First-principles data

We ran PBEsol ΔSCF on r²SCAN+rVV10 geometries on a surface Zn atom (bonded to 3 O; 1.4 Å below the adsorbate-free surface's top heavy atom) beside intact adsorbed SiH4 on hydroxylated w-ZnO(0001) with a bridging OH coverage of 5.6 nm⁻² (at a coverage of 0.92/nm²) (remark: its lab check passed, but had no case like this; the slab has an unscreened polarization field; the slab's own field lowers the top's lines by roughly 0.2 eV against the substrate's; its calibration, in a metal, may not carry over; at best metastable, as a reacted form is lower; a bond of the surface opens) and found that its Zn 2p3/2 binding energy (referenced to the vacuum level of the adsorbate-free surface, calibrated to one measured line) is 1024.55 eV.